DFT results

At the r2SCAN shifted to the HSE06 gap level, Cr4O2SeS (Pm) shows a calculated blueshift of the absorption onset from the bandgap of 0.10 eV, a lowest photon energy with direct absorption coefficient α$_{dir}$ ≥ 10 μm⁻¹ of 2.31 eV, an absorption coefficient at 589 nm from direct transitions of 2.7 per μm and an ideal solar cell efficiency η (thickness L = 0.5 μm, direct absorption) of 19.6 %. According to DFT (r2SCAN), BiNpN (P4/nmm) has a formation energy from the elements of -1.09 eV atom⁻¹. According to hybrid DFT (HSE06), CsUNb2O8 (P-3m1) has a calculated E$_{g}$ of 3.75 eV. According to DFT (r2SCAN), CuP$_{3}$O$_{9}$ (Cc) has an opposite-spin valence band edge below the VBM of 0.08 eV and an opposite-spin CBM relative to the overall CBM of 5.29 eV.